{"compound": "Cs2TeCl4Br2", "space_group": "I4/mmm", "system": "neutral Vac(Cs) center, 36-atom supercell", "method": "DD-PBE0", "remark": "doubtful: the cell, or its vacuum, may be too small for this result", "theoretical widest gap near the Fermi level [eV]": 2.920}